Simulation summary

## LaZnAl₂Ge [#107]
optB86b-vdW results
calculated band gap: 0.00 eV

## ScBN₂ [#12], +1% uniaxial strain along [100]
rev-vdW-DF2 results
calculated band gap: 0.00 eV

## Ti2MoCo6Ni3 [R3m]
GGA-PBEsol results
calculated band gap: 0.00 eV

## Ti₃Te₄ [#176]
GGA-PBEsol results
calculated band gap: 0.00 eV

## SbBSe [#166], +1.5% biaxial strain in the (0001) plane
HSE06 results
calculated band gap: 0.00 eV

## Y₂Ir₆B [#225], +2% biaxial strain in the (001) plane, other dimensions held
r²SCAN results
calculated band gap: 0.00 eV

## LiSc₂OsO₆ [#14], +1% biaxial strain in the (001) plane
HSE06 results
calculated band gap: 1.94 eV

## Pb2YNbO6 [C2/m], +1.6% biaxial strain in the (001) plane
TM results
calculated band gap: 2.05 eV

## Mn3AuN [P-4m2], +3% biaxial strain in the (110) plane
OFR2 results
calculated band gap: 0.00 eV

## AuCuFe₂O₄ [#187], +2.4% biaxial strain in the (0001) plane
HSE06 results
calculated band gap: 1.16 eV

## scheelite-type KTcO4 [I41/a], -0.8% biaxial strain in the (001) plane
HSE06 results
calculated band gap: 4.79 eV

## tetragonal zircon BiVO4 [I41/amd], +1.6% biaxial strain in the (100) plane, other dimensions held
r²SCAN results
calculated band gap: 2.98 eV